DFT results

Within r2SCAN, the point defect Ce<sub>Ba</sub> in Ba<sub>2</sub>CuO<sub>3</sub> (Immm) (1-in-10 replacement) is found to have an a-axis lattice constant of 3.686 Å, a b-axis lattice constant of 4.089 Å, a lattice constant c of 13.43 Å, a mean dopant-site bond length (CN = 7) of 2.424 Å and a ΔV/V (per-atom volumes) of -0.886 %. Neutral vanadium on the Cr site (next to 1 Cr and 7 V) in V<sub>13</sub>Cr<sub>3</sub> (Amm2) (32-atom simulation cell) was studied in r2SCAN, where its DOS within ~0.4 eV of E<sub>F</sub> equals 1.365 states/eV per atom. Within PBEsol, the (100) facet of SnSe<sub>3</sub> (P2<sub>1</sub>/m) (slab thickness = 11.2 Å) is found to have an electron affinity (EA) of 4.5 eV. Within PET-OMat-S+D3(BJ) (machine-learned potential), ordered In<sub>0.6</sub>Al<sub>0.4</sub>P<sub>0.4</sub>As<sub>0.6</sub> (Imm2) is found to have a lowest optical phonon frequency at Γ (imaginary shown as negative) of 44.10 cm^-1. The point defect Bi<sub>As</sub> in ordered InP<sub>0.25</sub>As<sub>0.25</sub>Sb<sub>0.5</sub> (P3m1) (1-in-4 replacement) was studied in HSE06, where its calculated gap between the highest occupied and lowest unoccupied levels equals 0.000 eV. Within HSE06, the neutral point defect H<sub>i</sub> in WSi<sub>2</sub>C<sub>3</sub> (P3m1) (pure-element reservoirs, 24-atom supercell) (remark: doubtful: it includes the strain energy of another functional's geometry) is found to have a ΔE<sub>f</sub> of 0.0 eV. Within MN12-SX, CsKS (Pnma) is found to have a median photon energy of the optical transitions of 6.210 eV. Within PBEsol, TaMoAs<sub>4</sub> (P2/m) is found to have a formation energy from the elements of -0.4 eV/atom. CrRh<sub>2</sub>Co (I4/mmm) was studied in PBEsol+DMFT, where its largest local d moment surviving at long times in the paramagnet equals 1.725 μ_B, its highest instantaneous on-site magnetic moment of the d electrons equals 2.711 μ_B and its mass enhancement m*/m equals 2.379. Sr<sub>2</sub>Au (I4/mcm) was studied in r2SCAN+D4, where its DOS within ~0.4 eV of E<sub>F</sub> equals 0.746 states/eV per atom. Within GFN1-xTB (tight binding), a neutral O interstitial in Ti3S5Te (P3m1) (36-atom cell) is found to have a DOS within ~0.4 eV of E<sub>F</sub> of 1.452 states/eV per atom. Within HSE06, the point defect Sn<sub>Bi</sub> in Ga<sub>2</sub>SbBi (P-4m2) (1-in-8 replacement) (remark: doubtful: it includes the strain energy of another functional's geometry) is found to have a substitutional energy of 0.4 eV. The (010) facet of Ca<sub>2</sub>C<sub>2</sub>At (C2/c) (slab thickness = 8.5 Å) was studied in r2SCAN, where its DOS within ~0.2 eV of E<sub>F</sub> equals 0.232 states/eV per atom. Within HSE06, SrRh<sub>2</sub>Ga<sub>2</sub> (P4/nmm) is found to have a calculated band gap of 0.0 eV. Within BEEF-vdW, the neutral point defect V<sub>Zr</sub> (site 1 of 3) in HfZr<sub>3</sub>NbN<sub>5</sub> (R3m) (pure-element reservoirs, 30-atom supercell) (remark: doubtful: it includes the strain energy of another functional's geometry) is found to have a ΔE<sub>f</sub> of 2.0 eV. The (100) surface of LaZnPO (P4/nmm) (6.0 Å film) was studied in N12-SX, where its calculated min. direct gap equals 1.509 eV. When bulk LaZnPO (P4/nmm) is measured, the band gap is 1.5 eV (approximate).